{"formula": "hexagonal strontium monoaluminate", "sg": "P6₃, hexagonal", "case": "Oᵢ", "xc": "r²SCAN", "binding energy Eb of one inserted O atom [eV]": -1.09, "effective volume of one added oxygen atom [Å^3]": 7.9, "change in total magnetic moment of the cell on adding one O atom [μB]": 0.00}
{"formula": "Ti₂NbSn", "sg": "Cmcm, orthorhombic", "case": "Oᵢ", "xc": "r²SCAN", "binding energy Eb of one inserted O atom [eV]": 4.67, "effective volume of one added oxygen atom [Å^3]": 4.4, "change in total magnetic moment of the cell on adding one O atom [μB]": 0.00}
{"formula": "Ti₇SiN₈", "sg": "Fm3̄m, cubic", "case": "Oᵢ", "xc": "GGA-PBEsol", "binding energy Eb of one inserted O atom [eV]": -0.07, "effective volume of one added oxygen atom [Å^3]": 12.9, "change in total magnetic moment of the cell on adding one O atom [μB]": 0.00}
{"formula": "ScZr₃N₄", "sg": "Pm3̄m, cubic", "case": "Oᵢ", "xc": "r²SCAN", "binding energy Eb of one inserted O atom [eV]": 0.82, "effective volume of one added oxygen atom [Å^3]": 11.4, "change in total magnetic moment of the cell on adding one O atom [μB]": 0.00}
{"formula": "Nb₃B₂", "sg": "P4/mbm, tetragonal", "case": "Oᵢ", "xc": "r²SCAN", "binding energy Eb of one inserted O atom [eV]": 1.38, "effective volume of one added oxygen atom [Å^3]": 7.5, "change in total magnetic moment of the cell on adding one O atom [μB]": 0.00}
{"formula": "Zr2O", "sg": "P312", "case": "interstitial O", "xc": "r²SCAN", "binding energy Eb of one inserted O atom [eV]": 5.25, "effective volume of one added oxygen atom [Å^3]": -0.2, "change in total magnetic moment of the cell on adding one O atom [μB]": 0.00}
{"formula": "HfZr2N", "sg": "Cmc21", "case": "interstitial O", "xc": "r²SCAN", "binding energy Eb of one inserted O atom [eV]": 5.85, "effective volume of one added oxygen atom [Å^3]": -0.7, "change in total magnetic moment of the cell on adding one O atom [μB]": 0.00}
{"formula": "ScHf₂Sn", "sg": "Cmcm, orthorhombic", "case": "Oᵢ", "xc": "r²SCAN", "binding energy Eb of one inserted O atom [eV]": 5.42, "effective volume of one added oxygen atom [Å^3]": 2.3, "change in total magnetic moment of the cell on adding one O atom [μB]": 0.00}
{"formula": "B2 MnNi", "sg": "Pm3̄m, cubic", "case": "Oᵢ", "xc": "r²SCAN", "remark": "with a doubt in its output", "binding energy Eb of one inserted O atom [eV]": 1.25}
{"formula": "Hf2Ga", "sg": "I4/mcm", "case": "interstitial O", "xc": "r²SCAN", "binding energy Eb of one inserted O atom [eV]": 5.18, "effective volume of one added oxygen atom [Å^3]": 7.7, "change in total magnetic moment of the cell on adding one O atom [μB]": 0.00}
{"formula": "Mg₂Cd₂TeSe₃", "sg": "C2, monoclinic", "case": "Oᵢ", "xc": "r²SCAN+rVV10", "binding energy Eb of one inserted O atom [eV]": 1.11, "effective volume of one added oxygen atom [Å^3]": 2.5, "change in total magnetic moment of the cell on adding one O atom [μB]": 0.00}
{"formula": "MgZr₃O", "sg": "Cmcm, orthorhombic", "case": "Oᵢ", "xc": "r²SCAN", "binding energy Eb of one inserted O atom [eV]": 5.33, "effective volume of one added oxygen atom [Å^3]": 0.2, "change in total magnetic moment of the cell on adding one O atom [μB]": 0.00}
{"formula": "ordered W₀.₈₇₅Mo₀.₁₂₅", "sg": "R3̄m, rhombohedral", "case": "Oᵢ", "xc": "r²SCAN", "binding energy Eb of one inserted O atom [eV]": -0.49, "effective volume of one added oxygen atom [Å^3]": 9.0, "change in total magnetic moment of the cell on adding one O atom [μB]": 0.00}
{"formula": "Co₂₈Al", "sg": "I4̄3m, cubic", "case": "Oᵢ", "xc": "r²SCAN", "binding energy Eb of one inserted O atom [eV]": 0.61, "effective volume of one added oxygen atom [Å^3]": 9.1, "change in total magnetic moment of the cell on adding one O atom [μB]": 0.47}
{"formula": "TaRu7", "sg": "P-6m2", "case": "interstitial O", "xc": "r²SCAN", "binding energy Eb of one inserted O atom [eV]": 0.30, "effective volume of one added oxygen atom [Å^3]": 10.8, "change in total magnetic moment of the cell on adding one O atom [μB]": 0.00}
{"formula": "Cu₄Ge", "sg": "I4/m, tetragonal", "case": "Oᵢ", "xc": "r²SCAN", "binding energy Eb of one inserted O atom [eV]": 0.13, "effective volume of one added oxygen atom [Å^3]": 13.4, "change in total magnetic moment of the cell on adding one O atom [μB]": 0.00}